| compound | case | functional | remark | result |
|---|---|---|---|---|
| gas-phase reaction RuCp2 + Si(NH2)4 → Ru(NH2)Cp + Si(NH2)3(cyclo[CHCHCHCHCH]) | second reactant: a molecular model of an amino group; surface modeled: silicon nitride | r²SCAN-D4//ωB97X-D3(BJ) | not checked against measurements | molar reaction enthalpy Δ<sub>r</sub>H at T = 298 K 335.2 kJ/mol |
| gas-phase reaction Hdmap → CH3N(CH3)CH2CHCH2 + H2O | Hdmap: 1-dimethylamino-2-propanol | CCSD(T)//PBE0-D3(BJ) | not checked against measurements | enthalpy change for the reaction at 298 K 62.2 kJ/mol |
| gas-phase reaction SiH3(OH) → SiH2 + H2O | - | ωB97M-V//PBE0-D3(BJ) | not checked against measurements | ΔH(298 K) of reaction 303.5 kJ/mol; ΔG<sub>r</sub> at 298 K and 1 bar 262 kJ/mol; ΔG<sub>r</sub> at 500 K and 1 bar 234 kJ/mol; ΔG<sub>r</sub> at 700 K and 1 bar 206 kJ/mol |
| gas-phase reaction As(NHMe)3 → AsH(NHMe)2 + HN=CH2 | - | ωB97M(2)//PBE0-D3(BJ) | not checked against measurements | ΔH(298 K) of reaction 115.6 kJ/mol |
| gas-phase reaction Ga(nPr)Cl2 → GaHCl2 + propene | - | CCSD(T)//PBE0-D3(BJ) | not checked against measurements | ΔH(298 K) of reaction 117.8 kJ/mol |
| the gas-phase abstraction Ru(chd)(CO)3 + OH → Ru(cyclo[CH2CHCHCHCHCH])(CO)3 + H2O | chd: 1,3-cyclohexadiene | PW6B95-D3(BJ)//ωB97X-D3(BJ) | the same calculation in ωB97M-V missed its lab check on transition metals' reaction enthalpies | molar reaction enthalpy Δ<sub>r</sub>H at T = 298 K -131.5 kJ/mol |
| gas-phase abstraction Ir(acac)(cod) + OH → Ir(CH3C(O)CHC(CH2)O)(cod) + H2O | acac: acetylacetonate, cod: 1,5-cyclooctadiene | PBE0-D3(BJ)//ωB97X-D3(BJ) | the same calculation in ωB97M-V missed its lab check on transition metals' reaction enthalpies | molar reaction enthalpy Δ<sub>r</sub>H at T = 298 K -100.0 kJ/mol |
| gas-phase reaction SiH<sub>2</sub>I<sub>2</sub> + CH<sub>3</sub>OH → SiHI<sub>2</sub>OCH<sub>3</sub> + H<sub>2</sub> | - | PBE0-D3(BJ)//ωB97X-D3(BJ) | - | molar reaction enthalpy Δ<sub>r</sub>H at T = 298 K -94.0 kJ/mol |
| gas-phase reaction Rh(allyl)(chd) + H2 → RhH(chd) + propene | chd: 1,3-cyclohexadiene | CCSD(T)//PBE0-D3(BJ) | not checked against measurements | ΔH(298 K) of reaction 123.6 kJ/mol |
| gas-phase reaction WOF<sub>4</sub> + CH<sub>3</sub>OH → WO(CH<sub>3</sub>O)F<sub>3</sub> + HF | - | PW6B95-D3(BJ)//ωB97X-D3(BJ) | the same calculation in ωB97M-V missed its lab check on transition metals' reaction enthalpies | molar reaction enthalpy Δ<sub>r</sub>H at T = 298 K -1.1 kJ/mol |
| the gas-phase reaction BMe2(NEtMe) → BHMe2 + MeN=CHMe | - | r²SCAN-D4//PBE0-D3(BJ) | not checked against measurements | ΔH(298 K) of reaction 205.6 kJ/mol |
| the gas-phase reaction SiI3CH2CHCH2 → SiI2CHCHCH2 + HI | - | r²SCAN+rVV10//PBE0-D3(BJ) | not checked against measurements | enthalpy change for the reaction at 298 K 272.6 kJ/mol |
| oxidative addition Ru(CO)<sub>3</sub>(g) + N<sub>2</sub>H<sub>4</sub>(g) → Ru(NH<sub>2</sub>)<sub>2</sub>(CO)<sub>3</sub>(g) | - | PBE0-D3(BJ)//ωB97X-D3(BJ) | the same calculation in ωB97M-V missed its lab check on transition metals' reaction enthalpies | molar reaction enthalpy Δ<sub>r</sub>H at T = 298 K -229.0 kJ/mol |
| gas-phase reaction cyclo[C(CH3)CH2CH2CH2CH2CH] → cyclo[C(CH3)CHCH2CH2CH2CH] + H | - | r²SCAN-D4//PBE0-D3(BJ) | not checked against measurements | enthalpy change for the reaction at 298 K 328.7 kJ/mol |
| gas-phase reaction B(OiPr)3 → B(OH)(OiPr)2 + propene | - | PBE0-D3(BJ) | not checked against measurements | ΔH(298 K) of reaction 70.6 kJ/mol; reaction entropy at 298 K and 1 bar 193 J/(mol K) |
| the gas-phase reaction GaH2(NCO) → GaH + HNCO | - | r²SCAN-D4//PBE0-D3(BJ) | not checked against measurements | ΔH(298 K) of reaction 162.5 kJ/mol |